At the r²SCAN level, Al2CoRu (P4/mmm, tetragonal) shows a DOS within ~0.2 eV of E_F of 0.559 states/eV per atom and a mean magnitude of the group velocity on the Fermi surface of 4.526 10⁵ m/s.
At the r²SCAN level, InGa2N2Sb (P3m1) (on the lattice of InAl2N2Sb) shows a DOS within ~0.2 eV of E_F of 0.171 states/eV per atom.
At the v2-sregTM level, Cr8Ta (I4/mmm, tetragonal) shows a DOS within ~0.2 eV of E_F of 0.593 states/eV per atom.
According to PBEsol, Fe4Co2PdNi3 (Amm2) has a DOS within ~0.2 eV of E_F of 0.757 states/eV per atom, a spin polarization near the Fermi level of -51.48 % and a maximum spin magnetic moment on a single atom of 2.738 μB.
According to r²SCAN, SnIn2Zr5 (I4/mmm, tetragonal) (with the lattice vectors of Ti5In2Sn) has a DOS within ~0.2 eV of E_F of 0.694 states/eV per atom.
At the r2SCAN+rVV10 level, Cd3Ag2Y2 (C2/m, monoclinic) (with the lattice vectors of Y2Ag2Al3) shows a DOS within ~0.2 eV of E_F of 0.646 states/eV per atom.
At the r2SCAN+D3(BJ) level, In2B3N4As (Imm2, orthorhombic) (under biaxial strain of +3% in the (001) plane) (remark: doubtful: the k-mesh, or the interpolation on it, may be too coarse) shows a DOS within ~0.2 eV of E_F of 0.221 states/eV per atom.
At the HSE06 level, Al3NiRhPt (P4mm, tetragonal) (ε = +2.4% along [110], all other strain components zero) shows a DOS within ~0.2 eV of E_F of 0.247 states/eV per atom, a strain energy per atom of 6.981 meV/atom and a uniaxial stress σ (positive in tension) of 6.919 GPa.